compound, case, theory, remark, calculated mean E − E_VBM of the lowest majority-spin Mo d level in the gap [eV], calculated bottom of the lowest majority-spin Mo d level in the gap (above the valence band edge) [eV], "calculated upper edge of the lowest majority-spin Mo d gap state, relative to the VBM [eV]", occupation of the lowest Mo d gap level in the majority-spin channel [%], share on Mo of the lowest majority-spin Mo d level in the gap [%]
"Mo-substituted rutile GeO2 (P42/mnm) ([Mo] = 7.5×10²⁰ cm⁻³, 2.08% of Ge sites)", "neutral dopants in a periodic supercell, undoped r2SCAN lattice parameters, without SOC", DFT (r2SCAN), not checked against measurements, 0.98, 0.97, 0.98, 100, 79